Calculated properties

When Rb2LiLaBr6 [Fm-3m] is calculated with DFT-HSE06, the calculated least direct gap is 5.29 eV.